PBE0-D3(BJ)//ωB97X-D3(BJ) predicts that the gas-phase dissociation Ta(vinyl)F4 → Ta(vinyl)F3 + F (remark: not checked against measurements) has a D_0 of 5.94 eV. PBE0-D3(BJ)//ωB97X-D3(BJ) gives the gas-phase dissociation EtOH → CH2OH + CH3 (parent molecule: ethanol) (remark: not checked against measurements) a D_0 of 3.57 eV. CCSD(T)//ωB97X-D3(BJ) gives the gas-phase dissociation c-C3F6O → C3F5O (SMILES FC(F)(F)[C]1OC1(F)F) + F (parent molecule: hexafluoropropylene oxide) (remark: not checked against measurements) a D_0 of 5.05 eV. r²SCAN-D4//ωB97X-D3(BJ) gives the gas-phase dissociation iPrCp → C8H10 (SMILES CC(C)C1=CC=C[C]1) + H (parent molecule: isopropylcyclopentadienyl radical) (remark: not checked against measurements) a D_0 of 4.67 eV.